formula	case	method	remark	result
amorphous In-Ga-Zn oxide (In:Ga:Zn = 3:2:1)	O atom (bonded to 1 In and 2 Ga; 2.78 Å from the defect) at an O vacancy holding two H (charge 0; as two H on metals; the missing O was bonded to 2 In and 2 Ga; nearest metals Ga at 1.6 Å, Ga at 1.9 Å, In at 2.9 Å, In at 3.4 Å and In at 3.5 Å)	DFT (r2SCAN)	not checked against measurements; a learned potential made the glass; includes a lasting rearrangement of the glass; with the core hole its sign may differ	O 1s binding energy shift without final-state effects, relative to the O average in the defect-free film 0.08 eV; O 1s binding energy shift without final-state effects, relative to the same atom in the absence of the defect -0.06 eV
amorphous oxide with a metal composition of In:Ga:Zn = 3:1:1	O atom (bonded to 3 In; 3.58 Å from the defect) at an O vacancy (charge +2; the missing O was bonded to 3 In and 1 Zn; nearest metals Zn at 2.1 Å, In at 2.3 Å, In at 2.4 Å, In at 2.6 Å and Ga at 3.8 Å)	DFT (r2SCAN)	not checked against measurements; a learned potential made the glass; without the cell's charged background, about 0.2 eV higher per unit of positive charge; with the core hole its sign may differ	O 1s binding energy shift without final-state effects, relative to the O average in the defect-free film -0.41 eV; O 1s binding energy shift without final-state effects, relative to the same atom in the absence of the defect 0.09 eV
amorphous oxide with a metal composition of In:Ga:Zn = 1:4:1	O atom (bonded to 2 Ga and 1 Zn; 3.47 Å from the defect) at an O vacancy holding one H (charge +1; as H on metal; the missing O was bonded to 1 In, 1 Ga and 1 Zn; nearest metals Ga at 1.9 Å, In at 2.1 Å, Zn at 2.2 Å, Ga at 3.5 Å and Zn at 3.6 Å)	DFT (r2SCAN)	not checked against measurements; a learned potential made the glass; without the cell's charged background, about 0.2 eV higher per unit of positive charge; with the core hole its sign may differ	O 1s binding energy shift without final-state effects, relative to the O average in the defect-free film 0.50 eV; O 1s binding energy shift without final-state effects, relative to the same atom in the absence of the defect 0.03 eV
amorphous oxide with a metal composition of In:Ga:Zn = 3:1:2	O atom (bonded to 3 In; 2.61 Å from the defect) at an O vacancy with one H 2.3 Å away (charge -1; as H on metal; the missing O was bonded to 3 In and 1 Ga; the metals nearest to the vacant site are Ga at 1.8 Å, In at 2.1 Å, In at 2.3 Å, In at 2.7 Å and Zn at 3.0 Å)	DFT (r2SCAN)	not checked against measurements; a learned potential made the glass; the structure isn't a minimum in HSE06; it may ionize in a larger cell; metals trap two of the electrons, and in HSE06 such forms are almost never as stable as charge +1; without the cell's charged background, about 0.2 eV higher per unit of positive charge; with the core hole its sign may differ	O 1s binding energy shift without final-state effects, relative to the O average in the defect-free film -0.01 eV; O 1s binding energy shift without final-state effects, relative to the same atom in the absence of the defect 0.34 eV
Ga2O3 in the amorphous state	O atom (bonded to 3 Ga; 3.84 Å from the defect) at interstitial H (charge -1; as H on metal; nearest metals Ga at 1.5 Å, Ga at 2.6 Å, Ga at 2.6 Å, Ga at 2.7 Å and Ga at 3.4 Å)	DFT (r2SCAN)	not checked against measurements; a learned potential made the glass; usually not the lowest form at this charge; without the cell's charged background, about 0.2 eV higher per unit of positive charge; with the core hole its sign may differ	O 1s binding energy shift without final-state effects, relative to the O average in the defect-free film 0.33 eV; O 1s binding energy shift without final-state effects, relative to the same atom in the absence of the defect 0.01 eV
a-GaZnO (Ga:Zn = 2:1)	O atom (bonded to 3 Ga; 2.78 Å from the defect) at interstitial H (charge -1; as H on metal; nearest metals Zn at 1.7 Å, Ga at 1.7 Å, Ga at 2.8 Å, Ga at 3.0 Å and Ga at 3.4 Å)	DFT (r2SCAN)	not checked against measurements; a learned potential made the glass; usually not the lowest form at this charge; without the cell's charged background, about 0.2 eV higher per unit of positive charge; with the core hole its sign may differ	O 1s binding energy shift without final-state effects, relative to the O average in the defect-free film 0.26 eV; O 1s binding energy shift without final-state effects, relative to the same atom in the absence of the defect 0.19 eV
a-InGaO (In:Ga = 1:2)	O atom (bonded to 2 In and 2 Ga; 3.25 Å from the defect) at an O vacancy (charge 0; the missing O was bonded to 1 In and 2 Ga; nearest metals In at 1.7 Å, Ga at 1.8 Å, Ga at 2.8 Å, Ga at 3.1 Å and In at 3.3 Å)	DFT (r2SCAN)	not checked against measurements; a learned potential made the glass; includes a lasting rearrangement of the glass; with the core hole its sign may differ	O 1s binding energy shift without final-state effects, relative to the O average in the defect-free film -0.22 eV; O 1s binding energy shift without final-state effects, relative to the same atom in the absence of the defect -0.15 eV
a-GaZnO (Ga:Zn = 1:1)	O atom (neighbours Zn at 1.88 Å (which has 4 O), Zn at 1.96 Å (4 O), Zn at 1.97 Å (4 O), Zn at 2.04 Å (3 O); 3.03 Å from the defect) at interstitial H (charge -1; as H on metal; nearest metals Zn at 1.6 Å, Ga at 2.1 Å, Ga at 2.4 Å, Zn at 3.0 Å and Zn at 3.1 Å)	DFT (r2SCAN)	not checked against measurements; a learned potential made the glass; usually not the lowest form at this charge; without the cell's charged background, about 0.2 eV higher per unit of positive charge; with the core hole its sign may differ	O 1s binding energy shift without final-state effects, relative to the O average in the defect-free film -0.24 eV; O 1s binding energy shift without final-state effects, relative to the same atom in the absence of the defect -0.68 eV
a-InGaZnO4 obtained at a quenching rate of 270 K ps⁻¹	O atom (neighbours Ga at 1.84 Å (which has 4 O), Zn at 1.99 Å (4 O), Zn at 2.04 Å (4 O); 1.84 Å from the defect) at an O vacancy with one H 4.0 Å away (charge +1; as H on metal; the missing O was bonded to 1 In and 2 Zn; the metals nearest to the vacant site are Zn at 1.8 Å, In at 2.2 Å, Zn at 2.3 Å, In at 2.8 Å and Ga at 3.1 Å)	DFT (r2SCAN)	not checked against measurements; a learned potential made the glass; includes a lasting rearrangement of the glass; without the cell's charged background, about 0.2 eV higher per unit of positive charge; with the core hole its sign may differ	O 1s binding energy shift without final-state effects, relative to the O average in the defect-free film 0.14 eV; O 1s binding energy shift without final-state effects, relative to the same atom in the absence of the defect 0.65 eV
amorphous In-Ga oxide (In:Ga = 1:1)	O atom (bonded to 2 In and 2 Ga; to 1 In and 2 Ga without the defect; 3.56 Å from the defect) at an O vacancy holding one H (charge -1; as H on metal; the missing O was bonded to 3 In and 1 Ga; nearest metals Ga at 1.9 Å, In at 2.4 Å, In at 2.6 Å, In at 2.7 Å and In at 3.1 Å)	DFT (r2SCAN)	not checked against measurements; a learned potential made the glass; it may ionize in a larger cell; metals trap two of the electrons, and in HSE06 such forms are almost never as stable as charge +1; includes a lasting rearrangement of the glass; without the cell's charged background, about 0.2 eV higher per unit of positive charge; with the core hole its sign may differ	O 1s binding energy shift without final-state effects, relative to the O average in the defect-free film 0.74 eV; O 1s binding energy shift without final-state effects, relative to the same atom in the absence of the defect 0.73 eV
amorphous oxide with a metal composition of In:Ga:Zn = 2:1:3	O atom (neighbours Ga at 1.88 Å (which has 4 O), Zn at 2.00 Å (4 O), In at 2.14 Å (5 O), In at 2.38 Å (6 O)), pristine, quenched model 7	DFT (r2SCAN)	not checked against measurements; a learned potential made the glass	O 1s binding energy shift without final-state effects, relative to the O average in the defect-free film 0.28 eV
a-InGaO (In:Ga = 2:1)	O atom (bonded to 1 In and 2 Ga; to 1 In and 3 Ga without the defect; 3.92 Å from the defect) at an O vacancy with one H 2.6 Å away (charge -1; as H on metal; the missing O was bonded to 2 In and 1 Ga; the metals nearest to the vacant site are In at 1.4 Å, In at 1.9 Å, Ga at 2.2 Å, In at 3.4 Å and In at 3.4 Å)	DFT (r2SCAN)	not checked against measurements; a learned potential made the glass; metals trap two of the electrons, and in HSE06 such forms are almost never as stable as charge +1; without the cell's charged background, about 0.2 eV higher per unit of positive charge; with the core hole its sign may differ	O 1s binding energy shift without final-state effects, relative to the O average in the defect-free film 0.09 eV; O 1s binding energy shift without final-state effects, relative to the same atom in the absence of the defect 0.22 eV